First-principles data

We ran DFT-LDA on hexagonal sodium silver lithium antimonide (NaAgLiSb) in P6₃mc, No. 186 and found that its energy of formation is -0.36 eV/atom.